First-principles data

We ran PBEsol on Ga$_{8}$Se (space group I4/mmm) (wavelength: 555, thickness: 200) and found that its CIE 1976 colour parameter b* is 2, its C* is 2, its solar absorptance α$_{s}$ (flat surface) is 12 %, its visible light transmission (VLT) at 200 nm film thickness is 0.00 %, its width of the spectral range with hyperbolic behavior is 0.00 eV and its difference in %R between polarizations (λ = 555 nm) is 0 points.